ErAl2Si2 in P-3m1 was studied in r²SCAN (remark: 4f moments left out), where its total magnetic moment per atom equals 0.00 Bohr magnetons per atom.